| Crystal | Symmetry | Functional | Bulk modulus B [GPa] |
|---|---|---|---|
| Hf2SnSb3 | P-4m2 | N12 | 102 |
| monoclinic Cd3SbBr3 | Pm | PBEsol | 12 |